1. GaSc3O6 (space group R3, rhombohedral): GGA-PBE energy of formation -3.07 eV/atom
2. Mn4Co3NiAl4Si4 (space group P-43m, cubic): r²SCAN energy of formation -0.33 eV/atom